First-principles data

According to r2SCAN + Landauer transport, the Σ3 asymmetric tilt grain boundary in face-centred cubic copper that joins an (22-1) plane to an (001) plane about the [1-10] tilt axis (remark: this method missed its lab check) has an areal resistance of 0.126 fΩ m², a mean electron reflection probability for incidence from the (22-1) grain of 13.6 %, a mean electron reflection probability for incidence from the (001) grain of 11.1 % and a Landauer–Büttiker conductance per unit area of 0.9843 ×10¹⁵ S/m².